When an O atom (bonded to 2 In and 2 Ga; 3.97 Å from the defect) at an O vacancy (charge +2; the missing O was bonded to 3 In; nearest metals In at 2.3 Å, In at 2.5 Å, In at 2.7 Å, In at 3.2 Å and Ga at 3.5 Å) in amorphous InGaZnO4 cooled from the melt at 270 K/ps is calculated with r2SCAN (remark: such values missed their lab check; a learned potential made the glass), the oxygen-17 quadrupolar coupling C_Q is -3.24 MHz and the EFG asymmetry parameter η is 0.87.